Simulation summary

With SCAN, we obtain for LiAuH2 in R-3m (-3% uniaxial strain along [0001]) a calculated band gap of 0.6 eV.
In experiments on BiPO4 (phase not stated) at ambient pressure, the band gap is 3.7 eV. With PBE0, we obtain for BiPO4 in Cmcm (at 6 GPa) a calculated band gap of 5.9 eV.